gas-phase reaction TiHCl3 → TiCl3 + H / a collision-limit estimate on CCSD(T)//PBE0-D3(BJ) (remark: not checked against measurements) / log10 of the upper limit to the high-pressure-limit rate constant (s⁻¹) at 200 °C: -7.9 / log10 of the upper limit to the high-pressure-limit rate constant (s⁻¹) at 300 °C: -3.7 / log10 of the upper limit to the high-pressure-limit rate constant (s⁻¹) at 400 °C: -0.7
gas-phase reaction LaCp2(NEt2) → LaCp2 + NEt2 / a collision-limit estimate on ωB97M-V//PBE0-D3(BJ) (remark: not checked against measurements) / log10 of the upper limit to the high-pressure-limit rate constant (s⁻¹) at 200 °C: -19.7 / log10 of the upper limit to the high-pressure-limit rate constant (s⁻¹) at 300 °C: -12.9 / log10 of the upper limit to the high-pressure-limit rate constant (s⁻¹) at 400 °C: -8.1
the gas-phase reaction AsH2Me → AsH2 + Me / a collision-limit estimate on CCSD(T)//PBE0-D3(BJ) (remark: not checked against measurements) / log10 of the upper limit to the high-pressure-limit rate constant (s⁻¹) at 200 °C: -11.0 / log10 of the upper limit to the high-pressure-limit rate constant (s⁻¹) at 300 °C: -6.0 / log10 of the upper limit to the high-pressure-limit rate constant (s⁻¹) at 400 °C: -2.4
gas-phase reaction AsH2(CF3) → AsH2 + CF3 / a collision-limit estimate on CCSD(T)//PBE0-D3(BJ) (remark: not checked against measurements) / log10 of the upper limit to the high-pressure-limit rate constant (s⁻¹) at 200 °C: -11.0 / log10 of the upper limit to the high-pressure-limit rate constant (s⁻¹) at 300 °C: -5.9 / log10 of the upper limit to the high-pressure-limit rate constant (s⁻¹) at 400 °C: -2.4
gas-phase reaction SiCl(OMe)3 → Si(OMe)3 + Cl / a collision-limit estimate on ωB97M(2)//PBE0-D3(BJ) (remark: not checked against measurements) / log10 of the upper limit to the high-pressure-limit rate constant (s⁻¹) at 200 °C: -38.2 / log10 of the upper limit to the high-pressure-limit rate constant (s⁻¹) at 300 °C: -28.5 / log10 of the upper limit to the high-pressure-limit rate constant (s⁻¹) at 400 °C: -21.7
gas-phase reaction ReF4 → ReF3 + F / a collision-limit estimate on PBE0-D3(BJ) (remark: not checked against measurements) / log10 of the upper limit to the high-pressure-limit rate constant (s⁻¹) at 200 °C: -33.4 / log10 of the upper limit to the high-pressure-limit rate constant (s⁻¹) at 300 °C: -24.6 / log10 of the upper limit to the high-pressure-limit rate constant (s⁻¹) at 400 °C: -18.5
the gas-phase reaction Ir(thd)(CO)2 → Ir(thd)(CO) + CO, thd: 2,2,6,6-tetramethyl-3,5-heptanedionato / a collision-limit estimate on r²SCAN-D4//PBE0-D3(BJ) (remark: not checked against measurements) / log10 of the upper limit to the high-pressure-limit rate constant (s⁻¹) at 200 °C: -15.8 / log10 of the upper limit to the high-pressure-limit rate constant (s⁻¹) at 300 °C: -9.8 / log10 of the upper limit to the high-pressure-limit rate constant (s⁻¹) at 400 °C: -5.6
gas-phase reaction WCl6 → WCl5 + Cl / a collision-limit estimate on ωB97M(2)//PBE0-D3(BJ) (remark: not checked against measurements; spin-orbit coupling is treated only roughly) / log10 of the upper limit to the high-pressure-limit rate constant (s⁻¹) at 200 °C: -4.6 / log10 of the upper limit to the high-pressure-limit rate constant (s⁻¹) at 300 °C: -0.7 / log10 of the upper limit to the high-pressure-limit rate constant (s⁻¹) at 400 °C: 2.0
the gas-phase reaction IrCl4 → IrCl3 + Cl / a collision-limit estimate on ωB97M(2)//PBE0-D3(BJ) (remark: not checked against measurements; a ground state's spin is unsure) / log10 of the upper limit to the high-pressure-limit rate constant (s⁻¹) at 200 °C: -7.1 / log10 of the upper limit to the high-pressure-limit rate constant (s⁻¹) at 300 °C: -2.9 / log10 of the upper limit to the high-pressure-limit rate constant (s⁻¹) at 400 °C: 0.0
the gas-phase reaction [InCl2(NMe2)]2 → 2 InCl2(NMe2) / a collision-limit estimate on r²SCAN-D4//PBE0-D3(BJ) (remark: not checked against measurements) / log10 of the upper limit to the high-pressure-limit rate constant (s⁻¹) at 200 °C: -6.3 / log10 of the upper limit to the high-pressure-limit rate constant (s⁻¹) at 300 °C: -1.6 / log10 of the upper limit to the high-pressure-limit rate constant (s⁻¹) at 400 °C: 1.6
gas-phase reaction SiF3(Me-amd) → SiF2(Me-amd) + F, Me-amd: N,N'-dimethylacetamidinato / a collision-limit estimate on r²SCAN-D4//PBE0-D3(BJ) (remark: not checked against measurements) / log10 of the upper limit to the high-pressure-limit rate constant (s⁻¹) at 200 °C: -54.1 / log10 of the upper limit to the high-pressure-limit rate constant (s⁻¹) at 300 °C: -41.5 / log10 of the upper limit to the high-pressure-limit rate constant (s⁻¹) at 400 °C: -32.7
gas-phase reaction InBr3(NH2Me) → InBr3 + MeNH2 / a collision-limit estimate on r²SCAN-D4//PBE0-D3(BJ) (remark: not checked against measurements) / log10 of the upper limit to the high-pressure-limit rate constant (s⁻¹) at 200 °C: 3.9 / log10 of the upper limit to the high-pressure-limit rate constant (s⁻¹) at 300 °C: 6.4 / log10 of the upper limit to the high-pressure-limit rate constant (s⁻¹) at 400 °C: 8.1